We ran r2SCAN+rVV10 on Sn2ZrS4Te2 (P-3m1) (-0.75% uniaxial strain along [11-20]) and found that its mean density of states in a window of roughly ±0.2 eV centred on E_F is 0.253 states/eV per atom, its energy relative to the unstrained structure is 0.308 meV atom⁻¹ and its uniaxial stress (tension positive) is -0.516 GPa. We ran SCAN on cubic K2ReCl6 (remark: not the ground state) and found that its largest local magnetic moment (spin contribution) is 2.254 Bohr magnetons. As measured, K2ReCl6 (Fm-3m) has an ordered moment of 2.6 μB (for Re, 4.2 K).